{"formula": "GeSiO4", "sg": "Cmmm", "case": "-1.6% uniaxial strain along [100]", "xc": "DFT-PBE", "electron effective mass [m_0]": 0.35}
{"formula": "HfSnS4", "sg": "P-3m1", "case": "+1.6% uniaxial strain along [11-20], other dimensions held", "xc": "optB88-vdW", "electron effective mass [m_0]": 0.48}
{"formula": "ordered Sc₀.₃₇₅In₀.₂₅Al₀.₃₇₅N", "sg": "Cm", "xc": "DFT-PBE", "remark": "doubtful", "electron effective mass [m_0]": 1.49}
{"formula": "Ag₂TaSbO₆", "sg": "R-3", "xc": "DFT-PBE", "electron effective mass [m_0]": 0.29}
{"formula": "zinc oxide (ZnO)", "sg": "R-3m", "xc": "PBE+D3(BJ)", "electron effective mass [m_0]": 0.18, "measured": "ZnO (phase not stated): electron mass 0.24 m_e (single crystal, bare mass, above LO phonon frequency, Faraday effect)"}
{"formula": "ordered Cs₀.₅Rb₀.₅Br₄", "sg": "Pc", "xc": "AM05", "remark": "doubtful", "electron effective mass [m_0]": 4.88}
{"formula": "half-Heusler VFeSb", "case": "on the lattice of NbFeSb", "xc": "DFT-PBEsol", "electron effective mass [m_0]": 0.56}
{"formula": "MgCd₂SeTe₂", "sg": "Cm", "xc": "DFT-PBEsol", "electron effective mass [m_0]": 0.10}
{"formula": "manganese zinc sulfide (MnZn₂S₃)", "sg": "I-4m2", "xc": "r2SCAN+rVV10", "electron effective mass [m_0]": 0.50}
{"formula": "AsScSeTe₂", "sg": "R3m", "xc": "DFT (LDA)", "electron effective mass [m_0]": 0.57}
{"formula": "lithium sodium arsenide (Li₂NaAs)", "sg": "Fm-3m", "xc": "SCAN", "electron effective mass [m_0]": 0.30}
{"formula": "lanthanum lutetium oxide (LaLuO₃)", "sg": "P3m1", "xc": "r2SCAN+rVV10", "remark": "doubtful", "electron effective mass [m_0]": 1.22}